Calculated properties

BiGa4In in F-43m, cubic, Tl substituting for Ga, doped with 25% thallium / DFT (PBEsol) / lattice parameter along the a axis 8.402 Å / average distance from the dopant site to its 6 nearest neighbors 3.168 Å / change in average atomic volume 12.07 %
ScAsTe in P4/nmm, tetragonal, Si substituting for As, site fraction 1/8 / r2SCAN meta-GGA / lattice parameter along the a axis 3.891 Å / unit cell dimension c 8.808 Å / average distance from the dopant site to its 8 nearest neighbors 2.801 Å / change in average atomic volume -0.647 %
Zn3Ni2Y in P6/mmm, hexagonal / r2SCAN meta-GGA / lattice parameter along the a axis 5.093 Å / unit cell dimension c 4.017 Å
Ta2NbTi2C5 in R-3m, rhombohedral, Mg substituting for Ti, site fraction 1/8 / r2SCAN meta-GGA / lattice parameter along the a axis 3.133 Å / unit cell dimension c 38.28 Å / average distance from the dopant site to its 6 nearest neighbors 2.259 Å / change in average atomic volume 0.594 %
CoRh4 in C2/m, monoclinic / r2SCAN meta-GGA / lattice parameter along the a axis 8.820 Å / lattice parameter b 2.670 Å / unit cell dimension c 6.518 Å / crystallographic density Dx 11.74 g cm⁻³ / mean nearest-neighbour (NN) spacing 2.622 Å / angle between the a and c axes of the conventional cell 119.8 deg
WUB4 in Cmmm, orthorhombic / DFT (PBEsol) / lattice parameter along the a axis 7.313 Å / lattice parameter b 9.327 Å / unit cell dimension c 3.605 Å / crystallographic density Dx 12.56 g cm⁻³ / mean nearest-neighbour (NN) spacing 1.983 Å / average distance from U to its 18 nearest neighbors 2.798 Å
orthorhombic Cu3AsS4, N substituting for S (site 2 of 3), site fraction 1/16 / r2SCAN meta-GGA / lattice parameter along the a axis 7.303 Å / lattice parameter b 6.349 Å / unit cell dimension c 6.056 Å / average distance from the dopant site to its 4 nearest neighbors 1.930 Å / change in average atomic volume -3.010 %
Ta2O5 in Pmmn, orthorhombic, Zr substituting for Ta, doped with 25% zirconium / r2SCAN meta-GGA / lattice parameter along the a axis 3.874 Å / lattice parameter b 13.26 Å / unit cell dimension c 3.890 Å / average distance from the dopant site to its 6 nearest neighbors 2.091 Å / change in average atomic volume 3.369 %
La2BiO2 in I4/mmm, Na substituting for Bi, 1 in 5 / r2SCAN meta-GGA / lattice parameter along the a axis 4.127 Å / unit cell dimension c 13.93 Å / average distance from the dopant site to its 20 nearest neighbors 3.865 Å / change in average atomic volume 0.306 %
W7Ti in P-4m2, tetragonal, Zr substituting for Ti, site fraction 1/4 / r2SCAN meta-GGA / lattice parameter along the a axis 5.077 Å / unit cell dimension c 5.042 Å / average distance from the dopant site to its 14 nearest neighbors 2.973 Å / change in average atomic volume 0.940 %
K2NiF4-type Ca2SiO4, Sn substituting for Ca, site fraction 1/10 / r2SCAN meta-GGA / lattice parameter along the a axis 3.583 Å / unit cell dimension c 11.77 Å / average distance from the dopant site to its 9 nearest neighbors 2.554 Å / change in average atomic volume 1.501 %
Fe5Pt4 in I4/mmm / DFT (PBEsol) / lattice parameter along the a axis 7.979 Å / unit cell dimension c 3.726 Å / crystallographic density Dx 14.83 g cm⁻³ / mean nearest-neighbour (NN) spacing 2.577 Å / average distance from Fe to its 12 nearest neighbors 2.631 Å
CuBaSeF in P4/nmm, tetragonal, S substituting for F, site fraction 1/8 / r2SCAN meta-GGA / lattice parameter along the a axis 4.254 Å / unit cell dimension c 9.413 Å / average distance from the dopant site to its 4 nearest neighbors 2.801 Å / change in average atomic volume 4.243 %
Cs2Ge3Te5 in C2/m, monoclinic, Si substituting for Ge (6-fold site), site fraction 1/9 / r2SCAN meta-GGA / lattice parameter along the a axis 17.75 Å / lattice parameter b 4.368 Å / unit cell dimension c 11.29 Å / average distance from the dopant site to its 6 nearest neighbors 2.916 Å / change in average atomic volume -0.471 %
CuAu-type PtNi, vanadium substituting for Pt, site fraction 1/16 / r2SCAN meta-GGA (remark: doubtful) / lattice parameter along the a axis 2.699 Å / unit cell dimension c 3.578 Å / average distance from the dopant site to its 12 nearest neighbors 2.605 Å / change in average atomic volume -0.692 %
Si in P2221, orthorhombic, substitutional As (site 7 of 7), site fraction 1/36 / r2SCAN meta-GGA / lattice parameter along the a axis 5.423 Å / lattice parameter b 12.92 Å / unit cell dimension c 5.336 Å / average distance from the dopant site to its 4 nearest neighbors 2.424 Å / change in average atomic volume 0.129 %
WCr4Ga in F-43m, Pb substituting for Ga, 1 in 4 / r2SCAN meta-GGA / lattice parameter along the a axis 6.766 Å / average distance from the dopant site to its 16 nearest neighbors 2.874 Å / change in average atomic volume 2.294 %
CoTa in P63/mmc, hexagonal / r2SCAN meta-GGA / lattice parameter along the a axis 4.981 Å / unit cell dimension c 7.731 Å
Hf5ZrCo4 in P4/mmm / r2SCAN meta-GGA / lattice parameter along the a axis 3.178 Å / unit cell dimension c 17.07 Å / crystallographic density Dx 11.75 g cm⁻³ / mean nearest-neighbour (NN) spacing 2.786 Å / separation of the closest pair of atoms 2.741 Å
ZnMgCu7Ca3 in R-3m, rhombohedral / r2SCAN meta-GGA / lattice parameter along the a axis 5.291 Å / unit cell dimension c 50.22 Å / crystallographic density Dx 5.359 g cm⁻³ / mean nearest-neighbour (NN) spacing 2.670 Å / average distance from Mg to its 12 nearest neighbors 2.862 Å
ordered Ba0.5Sr0.5MgBi2 in I4mm, tetragonal, Pb substituting for Bi (site 2 of 3), site fraction 1/20 / r2SCAN meta-GGA / lattice parameter along the a axis 4.667 Å / unit cell dimension c 24.60 Å / average distance from the dopant site to its 4 nearest neighbors 2.946 Å / change in average atomic volume -0.079 %
ordered Cd0.5Zn0.5S0.5Se0.5 in Pm, monoclinic / r2SCAN meta-GGA / lattice parameter along the a axis 6.627 Å / lattice parameter b 4.052 Å / unit cell dimension c 7.136 Å / crystallographic density Dx 5.006 g cm⁻³ / mean nearest-neighbour (NN) spacing 2.420 Å / angle between the a and c axes of the conventional cell 90.02 deg
Al5As2Sb3 in Cm, Se substituting for As (site 1 of 2), 1 in 6 / r2SCAN meta-GGA / lattice parameter along the a axis 13.95 Å / lattice parameter b 4.270 Å / unit cell dimension c 10.33 Å / average distance from the dopant site to its 4 nearest neighbors 2.593 Å / change in average atomic volume 0.315 %
ordered K1.5Na0.5FeO4 in P-3m1, trigonal, Mn substituting for Fe, site fraction 1/4 / r2SCAN meta-GGA / lattice parameter along the a axis 5.771 Å / unit cell dimension c 7.486 Å / average distance from the dopant site to its 4 nearest neighbors 1.637 Å / change in average atomic volume 0.046 %
Zr5C4N in C2/m, O substituting for C (site 2 of 2), 1 in 12 / r2SCAN meta-GGA / lattice parameter along the a axis 5.733 Å / lattice parameter b 3.309 Å / unit cell dimension c 13.65 Å / average distance from the dopant site to its 6 nearest neighbors 2.392 Å / change in average atomic volume -0.548 %
Pt3TaMg2 in P4/mmm, tetragonal / r2SCAN meta-GGA / lattice parameter along the a axis 2.899 Å / unit cell dimension c 11.23 Å
SrFe2In3 in Cmcm / r2SCAN meta-GGA (remark: not the ground state) / lattice parameter along the a axis 10.99 Å / lattice parameter b 9.119 Å / unit cell dimension c 5.462 Å
Ta6Nb in C2/m / r2SCAN meta-GGA / lattice parameter along the a axis 10.45 Å / lattice parameter b 3.296 Å / unit cell dimension c 7.410 Å / crystallographic density Dx 15.50 g cm⁻³ / mean nearest-neighbour (NN) spacing 2.846 Å / angle between the a and c axes of the conventional cell 98.27 deg
ScZrBi in I4/mmm / r2SCAN meta-GGA / lattice parameter along the a axis 4.237 Å / unit cell dimension c 16.20 Å
Au2Mg5Ba in Immm, orthorhombic / r2SCAN meta-GGA / lattice parameter along the a axis 4.415 Å / lattice parameter b 8.221 Å / unit cell dimension c 10.88 Å
In2Ga2P3As in Fmm2 / r2SCAN meta-GGA / lattice parameter along the a axis 8.064 Å / lattice parameter b 8.091 Å / unit cell dimension c 11.54 Å
AlAgTe2 in I-42d, tetragonal / HSE06 hybrid DFT / lattice parameter along the a axis 6.385 Å / unit cell dimension c 12.10 Å [lab value: a = 6.309, c = 11.85 Å (chalcopyrite, 298 K)]